Calculated properties

DFT-PBEsol run on K2PbSTe (#11) finished: static dielectric constant = 10.1
v2-sregTM run on LiAgTaNbO6 (#146) finished: calculated band gap = 2.47 eV
DFT-r2SCAN run on rubidium cadmium bismuth iodide (RbCdBiI6) (#149), external pressure of 6 GPa finished: lowest optical phonon at the zone centre (negative if imaginary) = -36.68 cm⁻¹, mean electronic relative permittivity = 5.156, long-wavelength refractive index (mean over directions) = 2.271, birefringence (extraordinary less ordinary index) = -0.090
DFT (LDA) run on alpha-NaFeO2-type SrHfN2 finished: calculated smallest direct gap = 0.792 eV